- amorphous InGaZnO4 quenched at 270 K/ps, H atom (neighbours Zn at 1.63 Å (which has 3 O), Zn at 1.68 Å (4 O); nearest O at 2.56 and 2.79 Å) at an O vacancy holding one H (charge 0; as H on metal; the missing O was bonded to 2 In and 2 Zn; nearest metals Zn at 1.7 Å, Zn at 1.8 Å, Ga at 2.7 Å, In at 2.7 Å and Ga at 3.3 Å): DFT (r2SCAN) (remark: a learned potential made the glass; it may ionize in a larger cell; this form is never the stable one in HSE06) s-orbital spin population in the atom's PAW sphere 0.003 electrons
- a-InGaZnO (In:Ga:Zn = 1:3:6), Zn atom (neighbours O at 1.88, 1.88 and 1.90 Å; nearest metal Zn at 2.80 Å; 1.69 Å from the defect) at an O vacancy with one H 4.0 Å away (charge 0; as H on metal; the missing O was bonded to 1 Ga and 3 Zn; the metals nearest to the vacant site are Zn at 1.6 Å, Zn at 1.7 Å, Zn at 1.8 Å, Zn at 3.5 Å and Zn at 3.5 Å): HSE06 on r²SCAN geometries (remark: a learned potential made the glass; this form is never the stable one in HSE06) s-orbital spin population in the atom's PAW sphere -0.001 electrons, p-projected spin density integrated over the atomic PAW sphere 0.008 electrons, d-orbital spin population in the atom's PAW sphere 0.012 electrons
- amorphous In-Ga-O with In:Ga = 1:2, H atom (neighbours Ga at 1.58 Å (which has 3 O), Ga at 1.89 Å (4 O), In at 2.42 Å (4 O); nearest O at 2.51 and 2.63 Å) at an O vacancy holding one H (charge 0; as H on metal; the missing O was bonded to 1 In and 3 Ga; nearest metals Ga at 1.4 Å, Ga at 2.2 Å, In at 2.3 Å, Ga at 2.7 Å and Ga at 3.3 Å): DFT (r2SCAN) (remark: a learned potential made the glass; it may ionize in a larger cell; this form is never the stable one in HSE06) s-orbital spin population in the atom's PAW sphere 0.003 electrons
- a-InGaZnO (In:Ga:Zn = 1:4:1), Ga atom (neighbours O at 1.82, 1.84, 1.84 and 1.84 Å; nearest metal In at 2.97 Å; 4.52 Å from the defect) at an O vacancy (charge +1; the missing O was bonded to 2 Ga and 1 Zn; nearest metals Ga at 1.7 Å, Zn at 1.7 Å, Ga at 2.9 Å, Ga at 3.1 Å and Ga at 3.3 Å): DFT (r2SCAN) (remark: a learned potential made the glass; this form is never the stable one in HSE06) s-orbital spin population in the atom's PAW sphere 0.003 electrons, p-projected spin density integrated over the atomic PAW sphere 0.003 electrons, d-orbital spin population in the atom's PAW sphere 0.001 electrons
- a-InGaZnO (In:Ga:Zn = 2:1:1), Ga atom (neighbours O at 1.83, 1.83 and 1.91 Å; nearest metal In at 2.97 Å; 1.81 Å from the defect) with the most spin in its sphere at an O vacancy with one H 3.2 Å away (charge 0; as H on metal; the missing O was bonded to 2 Ga and 1 Zn; the metals nearest to the vacant site are Ga at 1.8 Å, In at 1.9 Å, Zn at 1.9 Å, Ga at 3.2 Å and Ga at 3.3 Å): DFT (r2SCAN) (remark: a learned potential made the glass; this form is never the stable one in HSE06) s-orbital spin population in the atom's PAW sphere 0.086 electrons, p-projected spin density integrated over the atomic PAW sphere 0.099 electrons, d-orbital spin population in the atom's PAW sphere 0.007 electrons
- a-InGaZnO (In:Ga:Zn = 1:1:2), H atom (neighbours Ga at 1.69 Å (which has 3 O), Zn at 1.85 Å (3 O), Zn at 1.92 Å (3 O); nearest O at 2.55 and 2.73 Å) at an O vacancy with one H 3.4 Å away (charge 0; as H on metal; the missing O was bonded to 1 Ga and 3 Zn; the metals nearest to the vacant site are Zn at 1.8 Å, Ga at 1.8 Å, Zn at 2.9 Å, Zn at 3.4 Å and Zn at 3.4 Å): HSE06 on r²SCAN geometries (remark: a learned potential made the glass; this form is never the stable one in HSE06) s-orbital spin population in the atom's PAW sphere 0.001 electrons